Simulation summary

Calculations on NbMoO₂Br₄ (space group C2/c, monoclinic) with r2SCAN+U+rVV10 yield a total magnetic moment per atom of 0.00 Bohr magnetons per atom.
Calculations on SrTeF₆ (space group P2₁/c, monoclinic) with r2SCAN yield a total magnetic moment per atom of 0.00 Bohr magnetons per atom.
Calculations on KBiRe₂O₆ (space group Pmn2₁, orthorhombic) with r2SCAN+rVV10 yield a total magnetic moment per atom of 0.00 Bohr magnetons per atom.
Calculations on Na₄Fe₂RuOsO₁₂ (space group P-1, triclinic) with r2SCAN+U yield a total magnetic moment per atom of 0.40 Bohr magnetons per atom.
With HSE06, we obtain for Bi2NiO6 (space group P42/mnm) a total magnetic moment per atom of 0.00 Bohr magnetons per atom.
With PBEsol, we obtain for Ti₅Cu₈Ga₃ (space group Pm-3m, cubic) a total magnetic moment per atom of 0.12 Bohr magnetons per atom.
Calculations on ordered Hf₀.₅Zr₁.₅C (space group R3m, rhombohedral) with r2SCAN yield a total magnetic moment per atom of 0.00 Bohr magnetons per atom.
Calculations on Ti₂VN₃ (space group P2/c, monoclinic) with r2SCAN yield a total magnetic moment per atom of 0.00 Bohr magnetons per atom.